{"compound": "amorphous In-Zn-O with In:Zn = 1:3", "system": "Zn atom (bonded to 4 O; 3.98 Å from the defect) at interstitial H (charge -1; as H on metal; nearest metals Zn at 1.7 Å, Zn at 1.8 Å, Zn at 2.4 Å, Zn at 3.0 Å and Zn at 3.3 Å)", "method": "DFT (r2SCAN)", "remark": "not checked against measurements; a learned potential made the glass; it may ionize in a larger cell; usually not the lowest form at this charge; without the cell's charged background, about 0.2 eV higher per unit of positive charge; with the core hole its sign may differ", "initial-state ΔBE(Zn 1s) vs. the Zn mean in the defect-free film [eV]": -0.18, "initial-state Zn 1s core-level shift (CLS) from the same atom's binding energy in the pristine structure [eV]": -0.21}
{"compound": "amorphous In-Zn-O with In:Zn = 1:2", "system": "Zn atom (neighbours O at 1.96, 1.96 and 2.03 Å; H at 1.62 Å; nearest metal In at 2.80 Å; 1.62 Å from the defect) at an O vacancy holding one H (charge -1; as H on metal; the missing O was bonded to 2 In and 2 Zn; nearest metals In at 1.9 Å, Zn at 2.1 Å, Zn at 2.1 Å, In at 2.2 Å and Zn at 3.5 Å)", "method": "DFT (r2SCAN)", "remark": "not checked against measurements; a learned potential made the glass; it may ionize in a larger cell; metals trap two of the electrons, and in HSE06 such forms are almost never as stable as charge +1; without the cell's charged background, about 0.2 eV higher per unit of positive charge; with the core hole its sign may differ", "initial-state ΔBE(Zn 1s) vs. the Zn mean in the defect-free film [eV]": 0.57, "initial-state Zn 1s core-level shift (CLS) from the same atom's binding energy in the pristine structure [eV]": 0.30}
{"compound": "amorphous Ga-Zn-O with Ga:Zn = 1:1", "system": "Zn atom (bonded to 4 O; 3.42 Å from the defect) at interstitial H (charge -1; as H on metal; nearest metals Zn at 1.7 Å, Ga at 1.8 Å, Zn at 3.1 Å, Zn at 3.2 Å and Ga at 3.2 Å)", "method": "DFT (r2SCAN)", "remark": "not checked against measurements; a learned potential made the glass; usually not the lowest form at this charge; without the cell's charged background, about 0.2 eV higher per unit of positive charge; with the core hole its sign may differ", "initial-state ΔBE(Zn 1s) vs. the Zn mean in the defect-free film [eV]": 0.05, "initial-state Zn 1s core-level shift (CLS) from the same atom's binding energy in the pristine structure [eV]": -0.04}
{"compound": "amorphous In-Zn-O with In:Zn = 1:5", "system": "Zn atom (bonded to 4 O; 3.58 Å from the defect) at an O vacancy holding two H (charge +2; as one H on metal and a hydroxyl; the missing O was bonded to 2 In and 2 Zn; nearest metals Zn at 1.9 Å, Zn at 1.9 Å, In at 2.6 Å, In at 2.9 Å and Zn at 3.3 Å)", "method": "DFT (r2SCAN)", "remark": "not checked against measurements; a learned potential made the glass; without the cell's charged background, about 0.2 eV higher per unit of positive charge; with the core hole its sign may differ", "initial-state ΔBE(Zn 1s) vs. the Zn mean in the defect-free film [eV]": 0.36, "initial-state Zn 1s core-level shift (CLS) from the same atom's binding energy in the pristine structure [eV]": -0.12}
{"compound": "amorphous 1:1:2 indium-gallium-zinc oxide", "system": "Zn atom (bonded to 4 O; 3.97 Å from the defect) at interstitial H (charge -1; as a hydroxyl; nearest metals Zn at 2.5 Å, Ga at 2.5 Å, Zn at 2.6 Å, Ga at 2.7 Å and Zn at 2.8 Å)", "method": "DFT (r2SCAN)", "remark": "not checked against measurements; a learned potential made the glass; metals trap two of the electrons, and in HSE06 such forms are almost never as stable as charge +1; includes a lasting rearrangement of the glass; without the cell's charged background, about 0.2 eV higher per unit of positive charge; with the core hole its sign may differ", "initial-state ΔBE(Zn 1s) vs. the Zn mean in the defect-free film [eV]": -0.01, "initial-state Zn 1s core-level shift (CLS) from the same atom's binding energy in the pristine structure [eV]": 0.10}
{"compound": "amorphous 5:1:6 indium-gallium-zinc oxide", "system": "Zn atom (bonded to 4 O; 2.57 Å from the defect) at interstitial H (charge -1; as a hydroxyl; nearest metals Zn at 2.5 Å, Zn at 2.6 Å, Ga at 2.7 Å, In at 2.7 Å and In at 2.8 Å)", "method": "DFT (r2SCAN)", "remark": "not checked against measurements; a learned potential made the glass; it may ionize in a larger cell; metals trap two of the electrons, and in HSE06 such forms are almost never as stable as charge +1; includes a lasting rearrangement of the glass; without the cell's charged background, about 0.2 eV higher per unit of positive charge; with the core hole its sign may differ", "initial-state ΔBE(Zn 1s) vs. the Zn mean in the defect-free film [eV]": 0.05, "initial-state Zn 1s core-level shift (CLS) from the same atom's binding energy in the pristine structure [eV]": 0.20}
{"compound": "amorphous Ga-Zn oxide (Ga:Zn = 1:2)", "system": "Zn atom (bonded to 4 O; to 5 O without the defect; 3.68 Å from the defect) at an O vacancy holding one H (charge -1; as H on metal; the missing O was bonded to 1 Ga and 3 Zn; nearest metals Ga at 1.8 Å, Zn at 2.1 Å, Zn at 2.2 Å, Zn at 2.8 Å and Zn at 3.2 Å)", "method": "DFT (r2SCAN)", "remark": "not checked against measurements; a learned potential made the glass; metals trap two of the electrons, and in HSE06 such forms are almost never as stable as charge +1; without the cell's charged background, about 0.2 eV higher per unit of positive charge; with the core hole its sign may differ", "initial-state ΔBE(Zn 1s) vs. the Zn mean in the defect-free film [eV]": 0.28, "initial-state Zn 1s core-level shift (CLS) from the same atom's binding energy in the pristine structure [eV]": 0.09}
{"compound": "amorphous Ga-Zn-O with Ga:Zn = 2:1", "system": "Zn atom (bonded to 4 O; to 5 O without the defect; 3.87 Å from the defect) at interstitial H (charge -1; as a hydroxyl; nearest metals Ga at 2.2 Å, Ga at 2.2 Å, Zn at 2.4 Å, Ga at 2.9 Å and Ga at 3.1 Å)", "method": "DFT (r2SCAN)", "remark": "not checked against measurements; a learned potential made the glass; metals trap two of the electrons; without the cell's charged background, about 0.2 eV higher per unit of positive charge; with the core hole its sign may differ", "initial-state ΔBE(Zn 1s) vs. the Zn mean in the defect-free film [eV]": 0.26, "initial-state Zn 1s core-level shift (CLS) from the same atom's binding energy in the pristine structure [eV]": 0.14}